Simulation summary

r2SCAN+D3(BJ) gives Hf2Se3SnTe3 in #156 a crystallographic density D_x of 7.047 g/cm3, an average nearest-neighbor distance of 2.778 Å, an a of 3.893 Å, a c-axis length of 19.67 Å and an average of the 6 shortest interatomic distances from the Sn site of 2.896 Å.
PBEsol predicts that MnNa2S2 in #72 (remark: not the ground state) has a crystallographic density D_x of 2.564 g/cm3, an average nearest-neighbor distance of 2.538 Å, an a of 6.530 Å, a length of lattice vector b of 11.06 Å, a c-axis length of 5.919 Å and an average of the 4 shortest interatomic distances from the Mn site of 2.389 Å.
r²SCAN predicts that Hf3P4Sc in #156 has a crystallographic density D_x of 8.052 g/cm3, an average nearest-neighbor distance of 2.601 Å, an a of 3.670 Å, a c-axis length of 12.45 Å and an average of the 6 shortest interatomic distances from the Sc site of 2.654 Å.
r²SCAN gives GeMgO6Te in #149 a crystallographic density D_x of 5.493 g/cm3, an average nearest-neighbor distance of 1.931 Å, an a of 4.968 Å, a c-axis length of 4.534 Å and an average of the 6 shortest interatomic distances from the Mg site of 2.152 Å.